NbFe4Ga [F-43m] by r2SCAN -> interband imaginary permittivity ε″ at 0.5 eV 72, interband imaginary permittivity ε″ at 0.75 eV 60, interband imaginary permittivity ε″ at 1 eV 39, interband imaginary permittivity ε″ at 1.25 eV 38, interband imaginary permittivity ε″ at 1.5 eV 36, interband imaginary permittivity ε″ at 2 eV 22
Hf$_2$ZrC$_3$ [P$\bar{3}$m1, #164] by r2SCAN -> interband imaginary permittivity ε″ at 0.5 eV 28, interband imaginary permittivity ε″ at 0.75 eV 31, interband imaginary permittivity ε″ at 1 eV 25, interband imaginary permittivity ε″ at 1.25 eV 20, interband imaginary permittivity ε″ at 1.5 eV 17, interband imaginary permittivity ε″ at 2 eV 14
CaBiO$_3$ [R$\bar{3}$, #148] by r2SCAN -> interband imaginary permittivity ε″ at 3 eV 1.5, interband imaginary permittivity ε″ at 5 eV 2.9
YScZn$_6$ [P4/mmm, #123] by r2SCAN -> interband imaginary permittivity ε″ at 0.5 eV 8.6, interband imaginary permittivity ε″ at 0.75 eV 7.2, interband imaginary permittivity ε″ at 1 eV 8.5, interband imaginary permittivity ε″ at 1.25 eV 12, interband imaginary permittivity ε″ at 1.5 eV 18, interband imaginary permittivity ε″ at 2 eV 21
RhPdCu [P4/nmm] by r2SCAN -> interband imaginary permittivity ε″ at 0.5 eV 153, interband imaginary permittivity ε″ at 0.75 eV 121, interband imaginary permittivity ε″ at 1 eV 65, interband imaginary permittivity ε″ at 1.25 eV 38, interband imaginary permittivity ε″ at 1.5 eV 34, interband imaginary permittivity ε″ at 2 eV 22
ordered Ta$_{2.5}$Nb$_{0.5}$Rh [P$\bar{4}$m2, #115] by r2SCAN -> interband imaginary permittivity ε″ at 0.5 eV 90, interband imaginary permittivity ε″ at 0.75 eV 69, interband imaginary permittivity ε″ at 1 eV 52, interband imaginary permittivity ε″ at 1.25 eV 46, interband imaginary permittivity ε″ at 1.5 eV 45, interband imaginary permittivity ε″ at 2 eV 38
Ca$_2$Cu$_4$Al$_5$ [Fmmm, #69] by r2SCAN -> interband imaginary permittivity ε″ at 3 eV 12, interband imaginary permittivity ε″ at 5 eV 4.9
SrZnP [Pnma, #62] by r2SCAN -> interband imaginary permittivity ε″ at 0.5 eV 11, interband imaginary permittivity ε″ at 0.75 eV 9.4, interband imaginary permittivity ε″ at 1 eV 9.6, interband imaginary permittivity ε″ at 1.25 eV 7.5, interband imaginary permittivity ε″ at 1.5 eV 4.8, interband imaginary permittivity ε″ at 2 eV 3.9
V6NiSb [Pm-3] by r2SCAN -> interband imaginary permittivity ε″ at 3 eV 19, interband imaginary permittivity ε″ at 5 eV 9.2
Nd$_3$Ni$_{13}$B$_2$ [P6/mmm, #191] by r2SCAN -> interband imaginary permittivity ε″ at 0.5 eV 95, interband imaginary permittivity ε″ at 0.75 eV 68, interband imaginary permittivity ε″ at 1 eV 51, interband imaginary permittivity ε″ at 1.25 eV 36, interband imaginary permittivity ε″ at 1.5 eV 31, interband imaginary permittivity ε″ at 2 eV 25
α-AuSe [C2/m, #12] by r2SCAN+rVV10 -> interband imaginary permittivity ε″ at 3 eV 8.2, interband imaginary permittivity ε″ at 5 eV 9.6
BaMn2C2 [I4/mmm] by r2SCAN -> interband imaginary permittivity ε″ at 0.5 eV 17, interband imaginary permittivity ε″ at 0.75 eV 8.5, interband imaginary permittivity ε″ at 1 eV 9.7, interband imaginary permittivity ε″ at 1.25 eV 8.8, interband imaginary permittivity ε″ at 1.5 eV 14, interband imaginary permittivity ε″ at 2 eV 13
TiMoGe [Pnma, #62] by r2SCAN -> interband imaginary permittivity ε″ at 0.5 eV 70, interband imaginary permittivity ε″ at 0.75 eV 39, interband imaginary permittivity ε″ at 1 eV 34, interband imaginary permittivity ε″ at 1.25 eV 26, interband imaginary permittivity ε″ at 1.5 eV 26, interband imaginary permittivity ε″ at 2 eV 26
Mg$_4$TiZn$_5$ [P4/mmm, #123] by r2SCAN -> interband imaginary permittivity ε″ at 0.5 eV 136, interband imaginary permittivity ε″ at 0.75 eV 75, interband imaginary permittivity ε″ at 1 eV 62, interband imaginary permittivity ε″ at 1.25 eV 47, interband imaginary permittivity ε″ at 1.5 eV 33, interband imaginary permittivity ε″ at 2 eV 31
MgZrHg2 [P4/mmm] by r2SCAN -> interband imaginary permittivity ε″ at 0.5 eV 41, interband imaginary permittivity ε″ at 0.75 eV 42, interband imaginary permittivity ε″ at 1 eV 40, interband imaginary permittivity ε″ at 1.25 eV 16, interband imaginary permittivity ε″ at 1.5 eV 16, interband imaginary permittivity ε″ at 2 eV 20
ZrRhPtAu [Pmmm, #47] by r2SCAN -> interband imaginary permittivity ε″ at 0.5 eV 4.1, interband imaginary permittivity ε″ at 0.75 eV 5.4, interband imaginary permittivity ε″ at 1 eV 12, interband imaginary permittivity ε″ at 1.25 eV 20, interband imaginary permittivity ε″ at 1.5 eV 27, interband imaginary permittivity ε″ at 2 eV 42
BaAu$_6$Al [R$\bar{3}$m, #166] by r2SCAN -> interband imaginary permittivity ε″ at 3 eV 9.0, interband imaginary permittivity ε″ at 5 eV 4.8
LaRhAl$_4$Ge$_2$ [P4/mmm, #123] by r2SCAN -> interband imaginary permittivity ε″ at 0.5 eV 40, interband imaginary permittivity ε″ at 0.75 eV 25, interband imaginary permittivity ε″ at 1 eV 24, interband imaginary permittivity ε″ at 1.25 eV 27, interband imaginary permittivity ε″ at 1.5 eV 29, interband imaginary permittivity ε″ at 2 eV 24
Sc$_2$NiPt$_3$Ga$_2$ [P3m1, #156] by r2SCAN -> interband imaginary permittivity ε″ at 3 eV 14, interband imaginary permittivity ε″ at 5 eV 7.7
Pd$_2$ZrSe$_3$ [P2$_1$/m, #11] by r2SCAN+rVV10 -> interband imaginary permittivity ε″ at 0.5 eV 33, interband imaginary permittivity ε″ at 0.75 eV 17, interband imaginary permittivity ε″ at 1 eV 9.9, interband imaginary permittivity ε″ at 1.25 eV 7.1, interband imaginary permittivity ε″ at 1.5 eV 5.3, interband imaginary permittivity ε″ at 2 eV 5.1
CaRhB [P4/nmm, #129] by r2SCAN+rVV10 -> interband imaginary permittivity ε″ at 3 eV 5.5, interband imaginary permittivity ε″ at 5 eV 5.5
ScZrAu [Pnma, #62] by r2SCAN -> interband imaginary permittivity ε″ at 3 eV 14, interband imaginary permittivity ε″ at 5 eV 4.6
La2RuAg [Amm2] by r2SCAN -> interband imaginary permittivity ε″ at 0.5 eV 29, interband imaginary permittivity ε″ at 0.75 eV 41, interband imaginary permittivity ε″ at 1 eV 38, interband imaginary permittivity ε″ at 1.25 eV 34, interband imaginary permittivity ε″ at 1.5 eV 26, interband imaginary permittivity ε″ at 2 eV 19
Sn$_4$Bi$_2$Sb [R$\bar{3}$m, #166] by r2SCAN+rVV10 -> interband imaginary permittivity ε″ at 0.5 eV 141, interband imaginary permittivity ε″ at 0.75 eV 215, interband imaginary permittivity ε″ at 1 eV 113, interband imaginary permittivity ε″ at 1.25 eV 67, interband imaginary permittivity ε″ at 1.5 eV 41, interband imaginary permittivity ε″ at 2 eV 15